| Formula | System | Functional | Remark | Result |
|---|---|---|---|---|
| amorphous SiCN:H with a hydrogen content of 21 at.% (simulation cell Si46N32C26H28) | reaction Si-H + H2 → Si-H + H2 of one molecule with one Si-H bond, one site selected as typical, initial bond length 1.46 Å, attacked Si linked to 1 H and 3 N, leaving-group H to 1 Si | r²SCAN on r²SCAN+rVV10 geometries | barely checked against measurements; the glass is a bond-switching model; other bonds change too; this glass's gap and easiest reactions may be those of defects; probably about 0.2 eV too low, to judge by coupled cluster on molecules | transition state energy ETS (referenced to the free gas and pristine glass) 2.55 eV; activation energy relative to the molecule's lowest-energy state next to the bond 2.35 eV |
| GeSe2 in the amorphous state | reaction Se-Se + H2S → Se-SH + H-Se of one molecule with one Se-Se bond, one 2.34 Å site chosen for a low transition-state energy, attacked Se having 1 Se and 1 Ge nearest neighbours, leaving Se having 1 Se and 1 Ge, at an angle of 102° to the bond | PBE0-D3(BJ) on r²SCAN+rVV10 geometries | barely checked against measurements; a learned potential made the glass; other bonds change too; probably about 0.2 eV too low, to judge by coupled cluster on molecules | transition state energy ETS (referenced to the free gas and pristine glass) 1.30 eV; activation energy relative to the molecule's lowest-energy state next to the bond 1.65 eV |
| Ta2O5 in the amorphous state | reaction Ta-O + CH3OH → Ta-OCH3 + H-O of one molecule with one Ta-O bond, one bond selected for low TS and product energies, r = 1.97 Å, CN(attacked Ta) = 6 O, CN(leaving O) = 2 Ta, angle at the leaving atom 171° | rev-vdW-DF2 on r²SCAN+rVV10 geometries | barely checked against measurements; a learned potential made the glass; other bonds change too; probably about 0.2 eV too low, to judge by coupled cluster on molecules; the search is unsure in glasses with a metal; the attacked bond doesn't fully break | transition state energy ETS (referenced to the free gas and pristine glass) 0.37 eV; activation energy relative to the molecule's lowest-energy state next to the bond 0.36 eV |
| a-SiBCN containing 8 at.% H (Si28B24N54C8H10 cell) | reaction B-N + CH3OH → B-OCH3 + H-N of one molecule with one B-N bond, scission of a representative 1.43 Å B–N bond, attacked B attached to 2 N and 1 C, leaving-group N to 2 B and 1 Si at 107° and 120° relative to the scissile bond | rev-vdW-DF2 on r²SCAN+rVV10 geometries | barely checked against measurements; the glass is a bond-switching model; other bonds change too; this glass's gap and easiest reactions may be those of defects; probably about 0.2 eV too low, to judge by coupled cluster on molecules; the highest of 2 saddles; the H passes by way of another atom; the attacked bond doesn't fully break | transition state energy ETS (referenced to the free gas and pristine glass) 0.74 eV; activation energy relative to the molecule's lowest-energy state next to the bond 1.68 eV |
| hydroxylated bixbyite In2O3(111), with 3.4 bridging OH per nm² | reaction O-InMe2* + OH → O-InMe(OH)* + Me (ligand's substitution by a radical; following O-H* + InMe3 → O-InMe2* + CH4; the grafted In is bonded to one O and one OH of the surface), 1.78 nm² cell | HSE06-D3(BJ)//r²SCAN+rVV10 | not checked against measurements; a barrierless path may exist; a lower path may exist | ETS relative to separated reactants -0.88 eV; reverse reaction barrier relative to the adsorbed product state 0.29 eV |
| Hf2Si2O5N2 in the amorphous state | reaction Si-O + HCl → Si-Cl + H-O of one molecule with one Si-O bond, site selected for a low-energy activated complex, Si–O distance 1.61 Å, first shell of 3 O and 1 N for the attacked Si and 2 Si for the leaving O, Si–O–Si = 176° | r²SCAN+rVV10 | barely checked against measurements; a learned potential made the glass; probably about 0.2 eV too low, to judge by coupled cluster on molecules; the search is unsure in glasses with a metal; the attacked bond doesn't fully break; a higher saddle may lie on the way | transition state energy ETS (referenced to the free gas and pristine glass) 0.91 eV |
| amorphous Si36O75H6 cell representing SiO2 with one OH per six silicon atoms | reaction Si-OH + HBr → Si-Br + H2O of one molecule with one Si-OH bond, for cleavage of one 1.62 Å bond chosen for its low final-state energy, with attack on Si bound to 4 O and the leaving-group O joining 1 H and 1 Si at 118° | r²SCAN+rVV10 | barely checked against measurements; the glass is a bond-switching model; probably about 0.2 eV too low, to judge by coupled cluster on molecules | transition state energy ETS (referenced to the free gas and pristine glass) 0.75 eV; activation energy relative to the molecule's lowest-energy state next to the bond 1.31 eV |
| Si0.5Ge0.5(100)-2×1 capped with one Cl per dimer atom | etch step Cl(g) → Cl (on its neighbour Si), with none of the surface's bonds parted (the first reaction of Cl• near the Si-Si back bond of (*Ge)(*GeCl)(*Si)SiCl), 1.22 nm² surface cell | r²SCAN+rVV10 | this method missed its lab check on barriers; another bond may react more easily; its electronic state is in doubt; one random arrangement of the alloy; semilocal DFT tends to lower or remove radicals' barriers; the etchant has already bound at the start; the saddle may be that of another motion; without the halogen atom's spin-orbit coupling | transition state energy with respect to the separated reactants -1.46 eV |